| Compound | Case | Method | Remark | Result |
|---|---|---|---|---|
| indium gallium oxide (amorphous, 3 In per 1 Ga) | In atom (with a share of the trapped electrons; neighbours O at 2.10, 2.16, 2.17, 2.23 and 2.36 Å; nearest metal In at 3.21 Å; 2.29 Å from the defect) at an O vacancy (charge 0; the missing O was bonded to 4 In; nearest metals In at 1.7 Å, In at 2.3 Å, In at 2.6 Å, In at 2.7 Å and Ga at 2.9 Å) | r2SCAN | such values missed their lab check, which had only other elements; a learned potential made the glass; it may ionize in a larger cell | quadrupole coupling C_Q of ¹¹⁵In -226 MHz; field-gradient asymmetry η 0.73 |
| indium gallium oxide (amorphous, 1 In per 1 Ga) | In atom (bonded to 5 O and 1 H; to 5 O without the defect; 2.02 Å from the defect) at an O vacancy with one H 2.4 Å away (charge -1; as H on metal; the missing O was bonded to 1 In and 2 Ga; the metals nearest to the vacant site are Ga at 1.3 Å, In at 1.9 Å, Ga at 2.2 Å, Ga at 3.6 Å and In at 3.6 Å) | r2SCAN | such values missed their lab check, which had only other elements; a learned potential made the glass; metals trap two of the electrons, and in HSE06 such forms are almost never as stable as charge +1 | quadrupole coupling C_Q of ¹¹⁵In 272 MHz; field-gradient asymmetry η 0.18 |
| non-crystalline In–Ga–Zn oxide with [In]:[Ga]:[Zn] = 2:1:1 | In atom (bonded to 6 O; 2.45 Å from the defect) at interstitial H (charge +1; as a hydroxyl; nearest metals In at 2.5 Å, In at 2.5 Å, Ga at 2.5 Å, Ga at 2.5 Å and In at 2.9 Å) | r2SCAN | such values missed their lab check, which had only other elements; a learned potential made the glass | quadrupole coupling C_Q of ¹¹⁵In -119 MHz; field-gradient asymmetry η 0.88 |
| non-crystalline In–Ga–Zn oxide with [In]:[Ga]:[Zn] = 3:2:1 | In atom (bonded to 5 O; 2.51 Å from the defect) at interstitial H (charge +1; as a hydroxyl; nearest metals In at 2.3 Å, In at 2.5 Å, In at 2.6 Å, Zn at 2.7 Å and In at 2.8 Å) | r2SCAN | such values missed their lab check, which had only other elements; a learned potential made the glass | quadrupole coupling C_Q of ¹¹⁵In -126 MHz; field-gradient asymmetry η 0.65 |
| indium gallium oxide (amorphous, 2 In per 1 Ga) | In atom (bonded to 6 O; 3.66 Å from the defect) at an O vacancy holding one H (charge +1; as H on metal; the missing O was bonded to 2 In and 1 Ga; nearest metals Ga at 1.9 Å, In at 2.1 Å, In at 2.7 Å, In at 3.3 Å and In at 3.5 Å) | LAK on r²SCAN geometries | such values missed their lab check, which had only other elements; a learned potential made the glass | quadrupole coupling C_Q of ¹¹⁵In 237 MHz |
| non-crystalline In–Ga–Zn oxide with [In]:[Ga]:[Zn] = 1:4:1 | In atom (bonded to 5 O and 1 H; to 5 O without the defect; 1.90 Å from the defect) at an O vacancy holding one H (charge -1; as H on metal; the missing O was bonded to 1 In, 1 Ga and 1 Zn; nearest metals Ga at 1.5 Å, In at 1.8 Å, Zn at 2.3 Å, In at 3.4 Å and Ga at 3.6 Å) | HSE06 on r²SCAN geometries | such values missed their lab check, which had only other elements; a learned potential made the glass; metals trap two of the electrons, and in HSE06 such forms are almost never as stable as charge +1 | quadrupole coupling C_Q of ¹¹⁵In -118 MHz |
| indium zinc oxide (amorphous, 5 In per 1 Zn) | In atom (bonded to 5 O; to 6 O without the defect; 2.86 Å from the defect) at an O vacancy (charge +2; the missing O was bonded to 3 In and 1 Zn; nearest metals Zn at 1.3 Å, In at 2.3 Å, In at 2.4 Å, In at 2.9 Å and Zn at 3.2 Å) | r2SCAN | such values missed their lab check, which had only other elements; a learned potential made the glass; includes a lasting rearrangement of the glass | quadrupole coupling C_Q of ¹¹⁵In 196 MHz; field-gradient asymmetry η 0.41 |
| non-crystalline In–Ga–Zn oxide with [In]:[Ga]:[Zn] = 10:1:1 | In atom (bonded to 6 O; 3.92 Å from the defect) at interstitial H (charge -1; as H on metal; nearest metals Zn at 1.9 Å, Ga at 2.0 Å, In at 2.1 Å, In at 3.1 Å and In at 3.1 Å) | r2SCAN | such values missed their lab check, which had only other elements; a learned potential made the glass; usually not the lowest form at this charge | quadrupole coupling C_Q of ¹¹⁵In -151 MHz; field-gradient asymmetry η 0.29 |
| indium zinc oxide (amorphous, 2 In per 1 Zn) | In atom (bonded to 5 O; 3.96 Å from the defect) at interstitial H (charge -1; as a hydroxyl; nearest metals Zn at 2.3 Å, In at 2.5 Å, In at 2.7 Å, In at 2.8 Å and In at 2.9 Å) | r2SCAN | such values missed their lab check, which had only other elements; a learned potential made the glass; it may ionize in a larger cell; metals trap two of the electrons, and in HSE06 such forms are almost never as stable as charge +1 | quadrupole coupling C_Q of ¹¹⁵In -146 MHz; field-gradient asymmetry η 0.38 |
| non-crystalline In–Ga–Zn oxide with [In]:[Ga]:[Zn] = 2:1:2 | In atom (with a share of the trapped electrons; neighbours O at 2.18 and 2.19 Å; nearest metal Zn at 3.06 Å; 3.56 Å from the defect) at interstitial H (charge -1; as a hydroxyl; nearest metals Zn at 2.4 Å, In at 2.5 Å, Zn at 2.6 Å, Zn at 3.0 Å and In at 3.0 Å) | r2SCAN | such values missed their lab check, which had only other elements; a learned potential made the glass; it may ionize in a larger cell; metals trap two of the electrons, and in HSE06 such forms are almost never as stable as charge +1; includes a lasting rearrangement of the glass | quadrupole coupling C_Q of ¹¹⁵In 346 MHz; field-gradient asymmetry η 0.44 |
| non-crystalline In–Ga–Zn oxide with [In]:[Ga]:[Zn] = 2:3:1 | In atom (bonded to 6 O at 2.08 to 2.41 Å) (the higher in coupling of 2 such), defect-free, melt-quenched sample 5 | LAK on r²SCAN geometries | such values missed their lab check, which had only other elements; a learned potential made the glass | quadrupole coupling C_Q of ¹¹⁵In 385 MHz |
| non-crystalline In–Ga–Zn oxide with [In]:[Ga]:[Zn] = 2:1:3 | In atom (bonded to 6 O; 3.95 Å from the defect) at an O vacancy holding two H (charge +2; as one H on metal and a hydroxyl; the missing O was bonded to 1 Ga and 3 Zn; nearest metals Zn at 1.9 Å, Zn at 2.0 Å, Zn at 2.3 Å, Ga at 3.1 Å and Zn at 3.4 Å) | r2SCAN | such values missed their lab check, which had only other elements; a learned potential made the glass | quadrupole coupling C_Q of ¹¹⁵In 243 MHz; field-gradient asymmetry η 0.14 |
| non-crystalline In–Ga–Zn oxide with [In]:[Ga]:[Zn] = 1:3:6 | In atom (bonded to 5 O; 3.65 Å from the defect) at an O vacancy with one H 2.9 Å away (charge -1; as H on metal; the missing O was bonded to 1 Ga and 2 Zn; the metals nearest to the vacant site are Ga at 1.5 Å, Zn at 1.7 Å, Zn at 1.8 Å, Zn at 2.7 Å and Ga at 3.3 Å) | LAK on r²SCAN geometries | such values missed their lab check, which had only other elements; a learned potential made the glass; metals trap two of the electrons, and in HSE06 such forms are almost never as stable as charge +1; the sign means little, as η is near 1 | quadrupole coupling C_Q of ¹¹⁵In -128 MHz |
| glassy In<sub>2</sub>O<sub>3</sub> | In atom (bonded to 6 O at 2.07 to 2.24 Å), defect-free, melt-quenched sample 7 | r²SCAN with semicore states | such values missed their lab check, which had only other elements; a learned potential made the glass | quadrupole coupling C_Q of ¹¹⁵In 143 MHz |
| non-crystalline In–Ga–Zn oxide with [In]:[Ga]:[Zn] = 1:2:1 | In atom (bonded to 5 O; 3.96 Å from the defect) at an O vacancy with one H 3.9 Å away (charge -1; as H on metal; the missing O was bonded to 2 Ga and 1 Zn; the metals nearest to the vacant site are Ga at 1.3 Å, Ga at 2.1 Å, In at 2.1 Å, Ga at 3.3 Å and Ga at 3.4 Å) | HSE06 on r²SCAN geometries | such values missed their lab check, which had only other elements; a learned potential made the glass; metals trap two of the electrons, and in HSE06 such forms are almost never as stable as charge +1 | quadrupole coupling C_Q of ¹¹⁵In 307 MHz |
| indium gallium oxide (amorphous, 1 In per 5 Ga) | In atom (bonded to 5 O at 2.08 to 2.34 Å), defect-free, melt-quenched sample 6 | r²SCAN with semicore states | such values missed their lab check, which had only other elements; a learned potential made the glass | quadrupole coupling C_Q of ¹¹⁵In -211 MHz |
| indium zinc oxide (amorphous, 1 In per 2 Zn) | In atom (bonded to 5 O; to 6 O without the defect; 3.80 Å from the defect) at interstitial H (charge -1; as H on metal; nearest metals Zn at 1.7 Å, Zn at 1.8 Å, In at 2.9 Å, Zn at 3.0 Å and Zn at 3.2 Å) | LAK on r²SCAN geometries | such values missed their lab check, which had only other elements; a learned potential made the glass; usually not the lowest form at this charge | quadrupole coupling C_Q of ¹¹⁵In 138 MHz |
| melt-quenched amorphous InGaZnO<sub>4</sub> (quench rate 3 K/ps) | In atom (bonded to 4 O and 1 H; to 4 O without the defect; 1.85 Å from the defect) at an O vacancy with one H 2.4 Å away (charge -1; as H on metal; the missing O was bonded to 2 Ga and 1 Zn; the metals nearest to the vacant site are Zn at 1.4 Å, Ga at 1.4 Å, Ga at 2.0 Å, Zn at 3.4 Å and Zn at 3.7 Å) | HSE06 on r²SCAN geometries | such values missed their lab check, which had only other elements; a learned potential made the glass; it may ionize in a larger cell; metals trap two of the electrons, and in HSE06 such forms are almost never as stable as charge +1 | quadrupole coupling C_Q of ¹¹⁵In 321 MHz |
| non-crystalline In–Ga–Zn oxide with [In]:[Ga]:[Zn] = 3:1:1 | In atom (bonded to 5 O and 1 H; to 6 O without the defect; 2.17 Å from the defect) at an O vacancy holding one H (charge +1; as H on metal; the missing O was bonded to 2 In, 1 Ga and 1 Zn; nearest metals Ga at 1.7 Å, In at 2.2 Å, In at 2.3 Å, Zn at 2.7 Å and Ga at 3.2 Å) | HSE06 on r²SCAN geometries | such values missed their lab check, which had only other elements; a learned potential made the glass; includes a lasting rearrangement of the glass | quadrupole coupling C_Q of ¹¹⁵In 245 MHz |